β-silicon nitride, selenium dopant on a nitrogen site, charge -2, spin 1/2, on the N site with 3 Si at a mean 1.74 Å, about C1 symmetry, nucleus: Si with 3 N at 1.78 to 1.85 Å and 1 Si at 2.45 Å, 3.03 Å from the atom with the most spin by HSE (remark: this charge is never the stable one) => net spin on the atom (in its Voronoi cell) 0.087 electrons, net s spin on the atom (in its PAW sphere) -0.002 electrons, net p spin on the atom (in its PAW sphere) 0.013 electrons, net d spin on the atom (in its PAW sphere) 0.015 electrons
rutile tin dioxide, pair made of a niobium dopant on a tin site and a gallium dopant on a tin site, charge +1, spin 1/2, about Cs symmetry, nucleus: Sn with 6 O at 2.02 to 2.21 Å, 2.21 Å from the atom with the most spin, mean of 2 alike by DD-PBE0 on HSE06 geometries => net spin on the atom (in its Voronoi cell) -0.006 electrons
silicon, pair made of interstitial hydrogen and a substitutional sulfur dopant, charge 0, spin 1/2, about C3v symmetry, nucleus: Si with 4 Si at 2.35 to 2.36 Å, 3.86 Å from the atom with the most spin, mean of 3 alike by HSE (remark: the cell is far too small for this state) => net spin on the atom (in its Voronoi cell) 0.009 electrons, net s spin on the atom (in its PAW sphere) 0.002 electrons, net p spin on the atom (in its PAW sphere) 0.001 electrons
hexagonal La2O3 (P-3m1), F on O's site next to Zr on La's site, charge +1, spin 1/2, on the O site with 6 La at a mean 2.73 Å, about C1 symmetry, nucleus: La with 7 O at 2.31 to 2.80 Å, 3.73 Å from the atom with the most spin by r2SCAN on HSE06 geometries => net spin on the atom (in its Voronoi cell) 0.011 electrons
hafnon (hafnium silicate), pair made of an yttrium dopant on a hafnium site and an aluminum dopant on a silicon site, charge -1, spin 1/2, about Cs symmetry, nucleus: Si with 4 O at 1.62 to 1.63 Å, 3.49 Å from the atom with the most spin, mean of 2 alike by HSE => net spin on the atom (in its Voronoi cell) 0.000 electrons
baddeleyite (zirconia), pair made of a germanium dopant on a zirconium site and a carbon dopant on an oxygen site, charge +1, spin 1/2, on the O site with 4 Zr at a mean 2.21 Å, about C1 symmetry, nucleus: C with 1 O at 1.41 Å, 1 Ge at 1.90 Å and 2 Zr at 2.33 to 2.72 Å, part of the defect and with the most spin by r2SCAN on HSE06 geometries (remark: this charge is never the stable one) => net spin on the atom (in its Voronoi cell) 0.720 electrons
4H-SiC (P63mc), Cl on C's site next to P on C's site, 4H polytype, charge -1, spin 1/2, on the hexagonal site of C and the quasi-cubic site of C, about C1 symmetry, nucleus: Si with 3 C at 1.83 to 1.84 Å and 1 Cl at 2.38 Å, with the most spin by r2SCAN on HSE06 geometries (remark: probably depends on the cell's size) => net spin on the atom (in its Voronoi cell) 0.270 electrons
diamond (carbon), pair made of a substitutional oxygen dopant and a substitutional magnesium dopant, charge -1, spin 1/2, about Cs symmetry, nucleus: C with 4 C at 1.53 to 1.55 Å, 2.32 Å from the atom with the most spin, mean of 2 alike by r2SCAN on HSE06 geometries => net spin on the atom (in its Voronoi cell) 0.042 electrons
monoclinic hafnium oxide (P21/c), silver dopant on a hafnium site, charge -2, spin 1/2, about C1 symmetry, nucleus: Hf with 7 O at 1.97 to 2.25 Å, 3.82 Å from the atom with the most spin by HSE => net spin on the atom (in its Voronoi cell) 0.006 electrons, net d spin on the atom (in its PAW sphere) 0.007 electrons
disilicon dinitride oxide (Cmc21), nickel dopant on a silicon site, charge -2, spin 1, about C1 symmetry, nucleus: Si with 1 O at 1.65 Å and 3 N at 1.65 to 1.75 Å, 3.04 Å from the atom with the most spin by PBEsol on HSE06 geometries => net spin on the atom (in its Voronoi cell) 0.008 electrons
HZO (Pc), pair made of a tungsten dopant on a hafnium site and a scandium dopant on a hafnium site, polar orthorhombic phase, Hf and Zr in alternate (001) planes, charge 0, spin 1/2, about C1 symmetry, nucleus: Zr with 7 O at 2.03 to 2.25 Å, 3.47 Å from the atom with the most spin by PBEsol on HSE06 geometries => net spin on the atom (in its Voronoi cell) 0.006 electrons
germanium, substitutional molybdenum dopant, at the measured lattice, charge 0, spin 1, about Td symmetry, nucleus: Ge with 4 Ge at 2.45 Å, 4.03 Å from the atom with the most spin, mean of 12 alike by PBEsol on HSE06 geometries => net spin on the atom (in its Voronoi cell) 0.015 electrons